When P on Si's site near the interface of SiO2 on Si0.75Ge0.25(001) strained to Si (site in the amorphous SiO₂ film, 1.1 Å off interface 1, CN = 4 (O)) is calculated with TASK (remark: one site in one model; shallow levels aren't counted), the stable charge with the Fermi level at the VBM of Si0.75Ge0.25 is 1 e and the stable charge with the Fermi level at the CBM of Si0.75Ge0.25 is -1 e.
We ran r2SCAN on Pt on Si's site near the interface of pseudomorphic Si0.75Ge0.25 on Si(001) (1.9 Å into the Si from interface 1, at a site bonded to 4 Si) (remark: one site in one model; shallow levels aren't counted) and found that its stable charge with the Fermi level at the VBM of Si0.75Ge0.25 is 0.00 e and its stable charge with the Fermi level at the CBM of Si0.75Ge0.25 is -1 e.